First-principles data

Crystal  Symmetry  Method  Result
AgPtTe4  C2/m  r2SCAN+rVV10  field gradient Vzz (Ag) -4.56 ×10²¹ V/m²; field gradient's asymmetry (Ag) 0.07
InSn₃  I4/mmm, no. 139  r²SCAN  width of hyperbolic range 0.00 eV; mean interband ε2 from 800 to 2500 nm 45